{"formula": "SiO2 on Si(110)", "case": "O atom (bonded to 1 P at 1.61 Å and 1 Si at 1.63 Å with an angle of 153°; bonded to the added P; 1.8 Å into the amorphous SiO2 from the interface) at a Si dangling bond (backed by two O and one Si) with P in place of the Si (charge 0; 1.5 Å into the amorphous SiO2 from the interface) in a stack", "xc": "HSE06 ΔSCF", "remark": "atoms' shifts narrowly missed their lab check; one small model of the interface", "ΔBE (O 1s, same atom, with defect minus without) [eV]": 0.12}
{"formula": "SiO2 on the (001) surface of Si0.5Ge0.5 constrained in plane to the silicon lattice", "case": "O atom (bonded to 2 Si at 1.63 to 1.65 Å with an angle of 132°; 3.3 Å from the defect's centre; 1.8 Å into the amorphous SiO2 from the interface) at an O vacancy (charge 0; 0.4 Å into the Si0.5Ge0.5 from the interface) in a stack", "xc": "HSE06 ΔSCF", "remark": "atoms' shifts narrowly missed their lab check; one small model of the interface; the alloy is an ordered stand-in", "EB − ⟨EB⟩ for O 1s (average taken inside the amorphous SiO2 without the defect) [eV]": -0.76}